First-principles data

1. HfCrN2 [P4/mmm]: DFT (PBE) net magnetic moment 0.7 μB/atom
2. ordered Ba<sub>0.5</sub>Sr<sub>0.5</sub>TiO<sub>3</sub> [P4/mmm]: PET-OMAD-S (machine-learned potential) lowest optical phonon at the zone centre (negative if imaginary) -135.1 cm⁻¹
3. trigonal TaV₂MoCN₃ [P3m1, #156], -2.4% (0001) biaxial strain: DFT (PBE) volume 9 Å³/atom
4. GeSSe, sheet, -2.4% uniaxial strain in its plane, at right angles to a shortest lattice vector: HSE06 hybrid DFT (remark: doubtful) ionization energy 5.9 eV